Calculated properties

1. CsAgSiAs2 (Cmme): r²SCAN+rVV10 shifted to the HSE06 gap n(0) 2.84, optical permittivity ε_opt 8.06, n(589 nm) 3.11, double refraction at long wavelengths 0.648, double refraction for 589 nm light 0.784, direct absorption edge (α = 1 μm⁻¹) 1.13 eV
2. Ti2VCo (P4/mmm): r2SCAN modulus of rigidity 67.2 GPa, Young's modulus of elasticity 172 GPa, ν 0.28, density 5.88 g/cm³, bulk modulus of elasticity 128 GPa, elastic anisotropy (universal index) 0.08
3. cesium strontium copper fluoride CsSrCuF6 (Imma): r2SCAN cell volume per atom 17.1 Å^3/atom
4. YHSe (P-6m2): r²SCAN shifted to the HSE06 gap calculated onset energy in excess of the band gap Eg 0.44 eV, direct absorption edge (α = 10 μm⁻¹) 3.72 eV, direct contribution to the absorption coefficient at 589 nm 0.00 per μm, ideal solar cell efficiency for a 0.5 μm thick absorber with direct absorption only 6.3 %